{"compound": "MgZr₄Cu(101) surface", "space_group": "P4/mmm", "system": "12.1 Å film", "method": "r²SCAN+D3(BJ)+SOC", "surface energy γ [J/m^2]": 2.10}
{"compound": "Sc₂Te₃(010) surface", "space_group": "P2₁/m", "system": "8.1 Å film", "method": "WC", "remark": "doubtful: it includes the strain energy of another functional's geometry", "surface energy γ [J/m^2]": 0.61}
{"compound": "ZrS₂(100) surface", "space_group": "P2₁/m", "system": "14.4 Å film", "method": "optB88-vdW", "remark": "doubtful: it includes the strain energy of another functional's geometry", "surface energy γ [J/m^2]": 0.45}
{"compound": "Ru₂CoNiAl₄(100) surface", "space_group": "I4/mmm", "system": "4.2 Å film", "method": "HISS", "remark": "doubtful: it includes the strain energy of another functional's geometry", "surface energy γ [J/m^2]": 2.57}
{"compound": "CaMg₄La₅(110) surface", "space_group": "P4/mmm", "system": "5.6 Å film", "method": "HSE06 hybrid DFT", "remark": "doubtful: it includes the strain energy of another functional's geometry", "surface energy γ [J/m^2]": 0.74}
{"compound": "FeCo5", "space_group": "P-62m", "system": "(10-10) surface, 3.7 Å film", "method": "DFT-LDA", "remark": "doubtful: it includes the strain energy of another functional's geometry", "surface energy γ [J/m^2]": 3.57}
{"compound": "Au₂Zn₃(100) surface", "space_group": "Fdd2", "system": "6.9 Å film", "method": "r2SCAN meta-GGA", "surface energy γ [J/m^2]": 0.72}
{"compound": "Ga₃AlPAs₃(112̄0) surface", "space_group": "P3m1", "system": "4.0 Å film", "method": "GGA-PBEsol", "surface energy γ [J/m^2]": 0.58}
{"compound": "K2PdTe2", "space_group": "Immm", "system": "(100) surface, 12.0 Å film", "method": "vdW-DF-cx", "remark": "doubtful: it includes the strain energy of another functional's geometry", "surface energy γ [J/m^2]": 0.67}
{"compound": "Ti₃Pd₃Ge₂Si(101̄0) surface", "space_group": "P6̄2m", "system": "17.0 Å film", "method": "r2SCAN meta-GGA", "surface energy γ [J/m^2]": 2.10}
{"compound": "Ga5As4Sb", "space_group": "I-4", "system": "(100) surface, 13.6 Å film", "method": "r2SCAN meta-GGA", "surface energy γ [J/m^2]": 1.00}
{"compound": "LaSb2", "space_group": "P4/nmm", "system": "(100) surface, 4.5 Å film", "method": "GGA-PBEsol", "surface energy γ [J/m^2]": 0.78}
{"compound": "InAl₄As₃Sb₂(100) surface", "space_group": "C2", "system": "14.1 Å film", "method": "r2SCAN meta-GGA", "surface energy γ [J/m^2]": 1.22}
{"compound": "VNiGe", "space_group": "P21/m", "system": "(010) surface, 10.1 Å film", "method": "DFT-LDA", "remark": "doubtful: it includes the strain energy of another functional's geometry", "surface energy γ [J/m^2]": 2.44}
{"compound": "MgZrPd₂(110) surface", "space_group": "Fm3̄m", "system": "9.2 Å film", "method": "r2SCAN meta-GGA", "surface energy γ [J/m^2]": 1.41}
{"compound": "Ag₂Cu₃F₈(110) surface", "space_group": "C2/m", "system": "5.1 Å film", "method": "r2SCAN meta-GGA", "surface energy γ [J/m^2]": 0.28}
{"compound": "Mg₄RhPd₂Au(112̄0) surface", "space_group": "R3̄m", "system": "4.5 Å film", "method": "r2SCAN meta-GGA", "surface energy γ [J/m^2]": 1.17}
{"compound": "Ca4Ag2Ga", "space_group": "R-3m", "system": "(10-11) surface, 8.8 Å film", "method": "HISS", "remark": "doubtful: it includes the strain energy of another functional's geometry", "surface energy γ [J/m^2]": 0.63}
{"compound": "Nb₂Te(001) surface", "space_group": "C2/m", "system": "9.5 Å film", "method": "SevenNet-l3i5 (machine-learned potential)", "surface energy γ [J/m^2]": 0.36}
{"compound": "PdNi₂Sn₄(001) surface", "space_group": "C2/m", "system": "10.1 Å film", "method": "HSE06 hybrid DFT", "remark": "doubtful: it includes the strain energy of another functional's geometry", "surface energy γ [J/m^2]": 1.03}
{"compound": "Co₂Ni₇(112̄0) surface", "space_group": "P3̄1m", "system": "6.4 Å film", "method": "DFT-LDA", "remark": "doubtful: it includes the strain energy of another functional's geometry", "surface energy γ [J/m^2]": 3.23}
{"compound": "MgY₂Te₄(010) surface", "space_group": "C2/m", "system": "8.5 Å film", "method": "DFT-LDA", "remark": "doubtful: it includes the strain energy of another functional's geometry", "surface energy γ [J/m^2]": 0.61}
{"compound": "Nb₂CSb(112̄0) surface", "space_group": "R3̄m", "system": "11.4 Å film", "method": "HSE12s", "remark": "doubtful: it includes the strain energy of another functional's geometry", "surface energy γ [J/m^2]": 2.07}
{"compound": "TaW₄(100) surface", "space_group": "I4/m", "system": "7.1 Å film", "method": "PET-OMat-S (machine-learned potential)", "surface energy γ [J/m^2]": 3.44}